{"compound": "Ti replacing one P atom in isolated phosphorene", "method": "r²SCAN+rVV10 + spin-orbit coupling", "remark": "such values missed their lab check", "(+/0) defect level above the top of the valence band [eV]": -0.38, "donor ionization energy (+/0) [eV]": 1.41, "(+1/0) charge transition level relative to the vacuum level [eV]": -5.57, "acceptor ionization energy (0/-) [eV]": 1.16, "(0/-) defect level below the bottom of the conduction band [eV]": -0.13, "(0/-1) charge transition level relative to the vacuum level [eV]": -4.03}
{"compound": "aqueous equilibrium [Co(H2O)6]²⁺ + P2O7⁴⁻ ⇌ [Co(P2O7)(H2O)4]²⁻ + 2 H2O", "system": "ligand, in any protonation state: pyrophosphate", "method": "ωB97M-V/SMD//B3LYP-D4 with no outer waters", "remark": "this method missed its lab check; the method's mean absolute error on like measurements is 8.1 log units", "lg K for complex formation at 25 °C": 27.2, "ΔG°_rxn(25 °C) [kJ/mol]": -155.1}
{"compound": "amorphous InGaZnO4", "system": "H atom (neighbours Zn at 1.65 Å (which has 4 O), Zn at 2.11 Å (3 O), In at 2.25 Å (3 O); nearest O at 2.65 and 2.71 Å) at an O vacancy holding one H (charge 0; as H on metal; the missing O was bonded to 1 In and 3 Zn; nearest metals In at 1.6 Å, Zn at 2.2 Å, Zn at 2.3 Å, Zn at 3.0 Å and In at 3.2 Å)", "method": "LAK on r²SCAN geometries", "remark": "not checked against measurements; a learned potential made the glass; it may ionize in a larger cell; this form is never the stable one in HSE06", "A_iso(¹H) [MHz]": 141, "A_min(¹H) (hyperfine principal value of smallest magnitude) [MHz]": 133, "¹H HFCC (intermediate-magnitude principal component) [MHz]": 133, "¹H A-tensor principal value (largest by absolute value) [MHz]": 157}
{"compound": "conversion of surface-bound cyclo[CH(O)CH₂CH₂CHCHCH] to cyclo[CH(O)CH₂CHCHCHCH] by O adatoms, with OH* as co-product, on Rh(111)", "method": "harmonic transition-state theory on rev-vdW-DF2", "remark": "this method missed its lab check on barriers", "log10 of the site-normalized forward rate constant in s⁻¹ at unit coverages, 200 °C": 0.5, "log10 of the site-normalized forward rate constant in s⁻¹ at unit coverages, 300 °C": 2.7, "log10 of the site-normalized forward rate constant in s⁻¹ at unit coverages, 400 °C": 4.3, "lg(k_rev/s⁻¹) at 300 °C, site-normalised, unit coverages": 3.4}
{"compound": "otherwise Cl-passivated Si(001)-(2 × 1) surface", "system": "reaction CH3* + H* → CH4(g) (recombinative desorption) at the two atoms of one dimer (Si-CH3 and Si-H), 2.36 nm² cell", "method": "RPBE//r²SCAN+rVV10", "remark": "not checked against measurements; the reference surface relaxed to a lower form", "reaction energy ΔE with the products at infinite separation [eV]": 1.49, "reaction energy (to the adsorbed products, before desorption) [eV]": 1.60, "ΔE for desorption of the volatile product [eV]": -0.10}
{"compound": "In-Ga-Zn oxide (amorphous, 4:2:3 metal atomic ratio)", "system": "In atom (bonded to 5 O; 3.57 Å from the defect) at an O vacancy holding two H (charge +2; as one H on metal and a hydroxyl; the missing O was bonded to 2 In and 2 Ga; nearest metals Ga at 1.8 Å, Ga at 2.2 Å, In at 2.4 Å, In at 2.5 Å and Zn at 3.5 Å)", "method": "r2SCAN meta-GGA", "remark": "not checked against measurements; a learned potential made the glass; without the cell's charged background, about 0.2 eV higher per unit of positive charge; with the core hole its sign may differ", "initial-state In 1s core-level shift (CLS) from the mean In binding energy in the defect-free film [eV]": -0.20, "initial-state ΔBE(In 1s) vs. the same atom without the defect [eV]": -0.09}
{"compound": "dehydrated a-SiO₂ (1.4 free OH nm⁻², strained and exposed Si)", "system": "reaction GeCl4 → GeCl3* + Cl*, 1.45 nm² cell", "method": "r²SCAN+rVV10", "remark": "one patch of a glass that a learned potential made; the slab has a lower form", "bond distance of the new Cl-Si bond in the final state [Å]": 2.05, "bond distance of the new Ge-O bond in the final state [Å]": 1.76}
{"compound": "reaction Ta(N(CH3)2)4(NH)* → Ta(N(CH3)2)4* + NH* on N-terminated ε-TaN(10-11)", "method": "r²SCAN+rVV10//rev-vdW-DF2", "remark": "this method puts whole depositions too far uphill", "ΔrE for separately adsorbed species [eV]": -0.37}
{"compound": "hexagonal CaPdPb", "space_group": "P6̄2m, No. 189", "system": "r2SCAN structure", "method": "HSE06 + Boltzmann transport with a constant mean free path", "remark": "the same calculation in r2SCAN missed its lab check", "normal Hall coefficient at 295 K (low field along a, negative for n-type conduction) [×10⁻¹⁰ m³/C]": 2.54, "ordinary weak-field Hall coefficient at 295 K with the field along the c axis (negative for electron-like carriers) [×10⁻¹⁰ m³/C]": 7.84, "ordinary RH at 295 K (low-field limit, directional average, negative if electron-like) [×10⁻¹⁰ m³/C]": 4.31}
{"compound": "gas-phase ion-pair formation e⁻ + InH(OMe) → In(OMe)⁺ + H⁻ + e⁻", "method": "PBE0-D3(BJ)//ωB97X-D3(BJ)", "remark": "not checked against measurements", "thermodynamic threshold (T = 0 K) [eV]": 8.44}
{"compound": "gaseous SnH2(CF3)", "system": "name: dihydrido(trifluoromethyl)tin", "method": "binary-encounter-Bethe (BEB) theory on Hartree-Fock orbitals with an ωB97M-V threshold", "remark": "not checked against measurements", "rate coefficient for ionization by electron impact (Maxwell–Boltzmann distribution, k_BT_e = 2 eV) [m³/s]": 2.3e-16, "rate coefficient for ionization by electron impact (Maxwell–Boltzmann distribution, k_BT_e = 3 eV) [m³/s]": 1.6e-15, "rate coefficient for ionization by electron impact (Maxwell–Boltzmann distribution, k_BT_e = 5 eV) [m³/s]": 9.8e-15, "rate coefficient for ionization by electron impact (Maxwell–Boltzmann distribution, k_BT_e = 10 eV) [m³/s]": 5.1e-14}
{"compound": "monoclinic GaAl₇N₈", "space_group": "Cm, No. 8", "system": "Cl_N, an ordered alloy, on the 4b site with 3 Al + 1 Ga neighbours at a mean 1.90 Å", "method": "G0W0@r²SCAN + r²SCAN relaxation energies", "remark": "the host's gap may be too narrow; not converged with the cell's size; not checked against measurements", "(2+/+) defect level above the top of the valence band [eV]": 4.63, "(+/0) defect level above the top of the valence band [eV]": 4.81}